Q: What does RPBE//rev-vdW-DF2 give for CH3C(C)C(CC)CHCHCC adsorbed on the Ru(0001) surface (remark: the same calculation in rev-vdW-DF2 missed its lab check)?
A: The E_f (vs. CH4(g), H2(g)) is 13.89 eV.